1. C15 NbCo2 (Fd-3m), As substituting for Co, 1 in 16: r²SCAN substitution energy -1.47 eV
2. Pd2Ti (No. 139), Li at the Pd position, substitution level 1/18: MACE-MPA-0 (machine-learned potential) substitution energy 0.49 eV
3. pyroxene-type BiGaO3, Zr at the Bi position, substitution level 1/8: GGA-PBEsol substitution energy -4.07 eV
4. O6ScSr2Ta (No. 12), Mo at the Ta position, substitution level 1/4: r²SCAN substitution energy 4.06 eV
5. A15 Mo3Si (No. 223), Pd at the Si position, substitution level 1/8: GGA-PBEsol substitution energy 1.44 eV
6. C5CrNb2Ta2 (No. 166), Ti at the Ta position, substitution level 1/8: SevenNet-0 (machine-learned potential) substitution energy -0.83 eV
7. InTe (No. 225), Bi at the In position, substitution level 1/16: MS-PBEl (remark: doubtful: it includes the strain energy of another functional's geometry) substitution energy 0.42 eV
8. Ba2O6WZn (No. 225), Ta at the W position, substitution level 1/4: WC (remark: doubtful: it includes the strain energy of another functional's geometry) substitution energy -0.28 eV
9. HfNiGa (P-62m), Li substituting for Ga, 1 in 9: GGA-PBEsol substitution energy 1.68 eV
10. Sr2AgGa (Amm2), K substituting for Sr (next to 4 Ag and 3 Ga), 1 in 12: r²SCAN substitution energy 0.87 eV
11. MnN2Ni (No. 122), Fe at the Ni position, substitution level 1/8: HSE (remark: doubtful: it includes the strain energy of another functional's geometry) substitution energy -0.51 eV
12. AgCu7 (No. 69), Zn at the Ag position, substitution level 1/4: vdW-DF2 substitution energy -0.50 eV
13. Ga3K (No. 22), Al at the Ga position (5-fold site), substitution level 1/18: r2SCAN+SOC (remark: doubtful: it includes the strain energy of another functional's geometry) substitution energy 0.27 eV
14. AgP2F12, As substituting for P in a sheet, 1 in 6: MS-PBEl (remark: doubtful: it includes the strain energy of another functional's geometry) substitution energy 2.78 eV
15. 3R-AgInO2, Re at the In position, substitution level 1/7: MS-B86bl (remark: doubtful: it includes the strain energy of another functional's geometry) substitution energy 2.37 eV
16. ordered Hg0.25Zn0.75Se0.5Te0.5 (No. 156), Sb at the Se position (next to 4 Zn), substitution level 1/8: r²SCAN substitution energy 1.92 eV
17. ordered CuIn0.5Al0.5Se2 (No. 121), Cd at the In position, substitution level 1/4: GGA-PBEsol substitution energy 0.25 eV
18. ordered In0.75Ga0.25Se (No. 8), Zn at the In position (site 3 of 3), substitution level 1/12: PET-OMat-S (machine-learned potential) (remark: doubtful: it includes the strain energy of another functional's geometry) substitution energy 0.34 eV
19. Co4FeGa3 (No. 166), Ni at the Co position (8-fold site), substitution level 1/16: optPBE-vdW (remark: doubtful: it includes the strain energy of another functional's geometry) substitution energy -0.06 eV
20. MgO3Si perovskite, Br at the O position (4-fold site), substitution level 1/24: GGA-PBEsol (remark: doubtful) substitution energy 10.58 eV
21. CuSr2 (No. 140), Mn at the Cu position, substitution level 1/8: r2SCAN+rVV10 substitution energy 0.45 eV
22. Ba3In2P4 (No. 15), Ga at the In position, substitution level 1/8: SevenNet-0+D3(BJ) (machine-learned potential) substitution energy -0.24 eV
23. Sn5S9Se (P3m1), Ge substituting for Sn (site 5 of 5), 1 in 15: PET-OMat-S+D3(BJ) (machine-learned potential) substitution energy 0.78 eV
24. B2Rh5Sc2Zn (No. 127), Se at the B position, substitution level 1/8: r2SCAN+SOC (remark: doubtful: it includes the strain energy of another functional's geometry) substitution energy 1.79 eV
25. Ni9Sn2Sb (P4/mmm), Au substituting for Ni (site 4 of 4), 1 in 36: DFT-LDA (remark: doubtful: it includes the strain energy of another functional's geometry) substitution energy 0.90 eV
26. Cu6In6La (No. 12), Au at the Cu position (site 1 of 2), substitution level 1/12: PET-OMat-S (machine-learned potential) substitution energy -0.55 eV
27. wurtzite-derived Mg2N3P, Bi at the P position, substitution level 1/8: PET-OMat-S (machine-learned potential) substitution energy 6.77 eV
28. GaAl2PSb2 (P3m1), Mg substituting for Al (next to 4 Sb), 1 in 18: GGA-PBEsol substitution energy 0.38 eV
29. Ti5Ge3 (P63/mcm), Pt substituting for Ge, 1 in 12: r²SCAN substitution energy 0.22 eV
30. c-In2O3, Ru at the In position (site 1 of 2), substitution level 1/16: TM (remark: doubtful: it includes the strain energy of another functional's geometry) substitution energy 2.90 eV
31. CuSe4Ta4Te4 (No. 119), W at the Ta position, substitution level 1/8: GGA-PBEsol substitution energy 0.67 eV
32. Br6IK (No. 12), Rb at the K position, substitution level 1/4: GGA-PBEsol substitution energy -0.09 eV